Calculated properties

According to PBEsol+D3, zinc metastannate in C2/m (remark: doubtful: it includes the strain energy of another functional's geometry) has an enthalpy of formation of -1.65 eV atom⁻¹.
At the MACE-MPA-0+D3(BJ) (machine-learned potential) level, an isolated sheet of WSSe in P-3m1 (2L) shows an energy of cleavage of 0.47 J/m².